First-principles data

Ag3SiTe4 (space group #121), point defect As_Si, 1 in 5; r2SCAN+SOC; near-Fermi-level density of states (DOS, window half-width ≈ 0.4 eV): 0.449 states/eV per atom
Zn3S2Te (space group #9), point defect As_S (site 1 of 2), 1 in 12; r2SCAN+rVV10 (remark: doubtful: the moment doesn't fit the electron count, so bands are partly filled on this k-mesh); computed largest energy gap near the Fermi level: 1.688 eV; computed HOMO-LUMO energy gap ΔEHL: 0.000 eV
In2Ge2O7 (space group #227), point defect Co_In, 1 in 8; r2SCAN+rVV10; net spin magnetic moment per cell: 4 Bohr magnetons; largest local spin magnetic moment μ_spin: 2.980 Bohr magnetons
CuTi4InSe8 (space group I-4m2); r2SCAN meta-GGA; near-Fermi-level density of states (DOS, window half-width ≈ 0.4 eV): 0.485 states/eV per atom; spin polarisation in the vicinity of the Fermi level: 85.09 %; largest local spin magnetic moment μ_spin: 0.846 Bohr magnetons